| Formula | Symmetry | Method | Calculated E_gap [eV] | measured |
|---|---|---|---|---|
| CdAsP | P41212 | hybrid DFT (HSE06) | 1.78 | - |
| chalcopyrite lithium indium ditelluride | - | an optimally tuned hybrid with spin-orbit coupling | 2.50 | band gap = 1.46 eV (chalcopyrite) |
| Al2Mg15Ba2 | C2/m, no. 12 | hybrid DFT (HSE06) | 0.00 | - |
| CdAg2SiTe2S2 | C2, no. 5 | hybrid DFT (HSE06) | 1.59 | - |